When FeNi4Cu2 (space group No. 12) is calculated with r2SCAN meta-GGA, the density is 9.050 g/cm³, the mean distance to the nearest neighbour is 2.463 Å, the lattice constant a is 10.76 Å, the lattice constant b is 2.496 Å, the lattice constant c is 6.124 Å and the β of the conventional cell is 111.3 °. We ran DFT (PBEsol) on TaCo2 (space group Fd-3m) (spins alternating (001) planes) and found that its density is 13.59 g/cm³ and its mean distance to the nearest neighbour is 2.481 Å. As measured, TaCo2 (α, MgZn2 type, P63/mmc) has a density of 12.73 g/cm³ (X-ray density, X-ray diffraction). We ran r2SCAN meta-GGA on TiAlN2 (space group No. 51) and found that its density is 4.048 g/cm³ and its mean distance to the nearest neighbour is 1.930 Å. We ran DFT (PBEsol) on TiTaCr2C4 (space group No. 166) and found that its density is 8.498 g/cm³, its mean distance to the nearest neighbour is 2.079 Å, its lattice constant a is 2.994 Å, its lattice constant c is 28.75 Å and its mean distance from the Ti site to its 6 nearest neighbours is 2.129 Å.